Simulation summary

Formula & Symmetry & Case & Theory & Result \\
\hline
La4 Pt1 & I4/m, no. 87 & - & HSE03 & average DOS within approximately ±0.4 eV of the Fermi level 1.146 states/eV per atom \\
Ag1 Cu2 & I4/mmm, no. 139 & neutral vacant Ag site, 27-atom supercell & DFT-HSE06 & average DOS within approximately ±0.4 eV of the Fermi level 0.229 states/eV per atom \\
Ti4PdS8 & C2/m & - & DFT-r2SCAN & average DOS within approximately ±0.4 eV of the Fermi level 0.335 states/eV per atom \\
ScHfTe4 & P2/m & Ti substituting for Hf, 1 in 4 & HSE06+D3(BJ) & average DOS within approximately ±0.4 eV of the Fermi level 0.284 states/eV per atom \\
Ag4 Sr1 & I4/mmm, no. 139 & neutral vacant Ag site (8-fold site), 25-atom supercell & MS1 & average DOS within approximately ±0.4 eV of the Fermi level 0.337 states/eV per atom \\
Ba1 Ca1 Ir2 N2 & P$\bar{4}$m2, no. 115 & Sr dopant on a Ca site, sublattice concentration 1/4 & DFT-r2SCAN & average DOS within approximately ±0.4 eV of the Fermi level 0.277 states/eV per atom \\
Al1 Mn4 Zn3 & I4/mmm, no. 139 & - & DFT-HSE06 & average DOS within approximately ±0.4 eV of the Fermi level 0.316 states/eV per atom; spin polarization ratio near the Fermi energy -27.54 %; highest spin magnetic moment among all atomic sites 4.220 Bohr magnetons \\
Sn3 Te4 & R$\bar{3}$m, no. 166 & As dopant on a Sn site (site 2 of 2), sublattice concentration 1/12 & DFT-r2SCAN & average DOS within approximately ±0.4 eV of the Fermi level 0.455 states/eV per atom \\
Ru4 Ta1 Ti3 & P4/mmm, no. 123 & neutral Ta-on-Ti antisite defect (8-fold site), 32-atom supercell & r2SCAN+D3(BJ)+SOC & average DOS within approximately ±0.4 eV of the Fermi level 0.672 states/eV per atom \\
Sc3CoAl3Sn2 & P31m & neutral Sn-on-Sc antisite, 27-atom cell & r2SCAN+rVV10 & average DOS within approximately ±0.4 eV of the Fermi level 0.405 states/eV per atom \\
Ge3 Mg4 Sn1 Sr2 & P$\bar{4}$m2, no. 115 & neutral vacant Mg site (site 3 of 3), 30-atom supercell & DFT-PBEsol & average DOS within approximately ±0.4 eV of the Fermi level 0.305 states/eV per atom \\
LaCu2Au & Cmcm & - & HSEsol & average DOS within approximately ±0.4 eV of the Fermi level 0.426 states/eV per atom; largest normal-mode wavenumber at the simulation cell's Brillouin-zone center 176.3 cm^-1 \\
C1 Ge3 Si8 & Cm, no. 8 & neutral vacant Ge site (next to 1 C), 36-atom supercell & DFT-PBEsol & average DOS within approximately ±0.4 eV of the Fermi level 0.181 states/eV per atom \\
Hf3Zr5C4S2O2 & Pm & - & vdW-DF2 & average DOS within approximately ±0.4 eV of the Fermi level 0.293 states/eV per atom \\
Hf1 Ta3 V8 & P3m1, no. 156 & Bi dopant on a Ta site (next to 4 Ta and 12 V), 11.1% Bi doping & r2SCAN+D3(BJ) & average DOS within approximately ±0.4 eV of the Fermi level 1.094 states/eV per atom \\
Nb1 Se6 Te2 W3 & P3m1, no. 156 & As dopant on a Te site (site 1 of 2), sublattice concentration 1/6 & DFT-HSE06 & average DOS within approximately ±0.4 eV of the Fermi level 0.317 states/eV per atom \\